{"formula": "Fe3B", "sg": "Pnma", "case": "(010) surface, 16.3 Å film", "xc": "PBEsol", "magnetic moment [μB/atom]": 1.39}
{"formula": "(100) FeIrPt₆ surface", "sg": "#139", "case": "7.7 Å slab", "xc": "r2SCAN", "magnetic moment [μB/atom]": 0.63}
{"formula": "(010) CrIr₂Rh surface", "sg": "#40", "case": "9.3 Å slab", "xc": "MS-B86bl", "magnetic moment [μB/atom]": 0.42}
{"formula": "SmCrO₄", "sg": "#141", "xc": "HSE06", "magnetic moment [μB/atom]": 1.00}
{"formula": "SrFeSn3", "sg": "Fmm2", "xc": "r2SCAN", "magnetic moment [μB/atom]": 0.34}
{"formula": "(100) CoPt₂Cu₄ surface", "sg": "#71", "case": "6.7 Å slab", "xc": "r²SCAN+rVV10", "magnetic moment [μB/atom]": 0.33}
{"formula": "(110) Nb₄CrN₅ surface", "sg": "#87", "case": "9.7 Å slab", "xc": "v2-sregTM", "magnetic moment [μB/atom]": 0.26}
{"formula": "(100) Sr₂CoPtO₆ surface", "sg": "#87", "case": "7.9 Å slab", "xc": "HISS", "magnetic moment [μB/atom]": 0.37}
{"formula": "Sr₂MnBiO₆", "sg": "#12", "xc": "TASK", "magnetic moment [μB/atom]": 0.37}
{"formula": "(010) BaSrCrO₄ surface", "sg": "#11", "case": "5.8 Å slab", "xc": "PBEsol", "magnetic moment [μB/atom]": 0.29}
{"formula": "BaIrPtO₆", "sg": "#149", "xc": "SCAN", "magnetic moment [μB/atom]": 0.33}
{"formula": "MnRhP", "sg": "#62", "xc": "PBEsol", "magnetic moment [μB/atom]": 1.00, "experiment": "MnRhP (Fe2P type, P-62m): saturation moment per atom = 1 μB"}
{"formula": "(100) CoPd₂ surface", "sg": "#12", "case": "19.4 Å slab", "xc": "r2SCAN", "magnetic moment [μB/atom]": 0.92}
{"formula": "(110) RhCo₂Ni₂Al₅ surface", "sg": "#123", "case": "6.1 Å slab", "xc": "PBEsol", "magnetic moment [μB/atom]": 0.04}
{"formula": "(101) CoAg₂Cu₂ surface", "sg": "#139", "case": "8.1 Å slab", "xc": "GAM", "magnetic moment [μB/atom]": 0.36}
{"formula": "NiBi₂F₈", "sg": "#12", "case": "2D sheet, 1 layer thick", "xc": "HISS", "remark": "not the ground state", "magnetic moment [μB/atom]": 0.18}